Calculated properties

[DFT (PBEsol)] HZO [Cm]: mean distance between the Zr site and its first-shell neighbors = 2.081 angstrom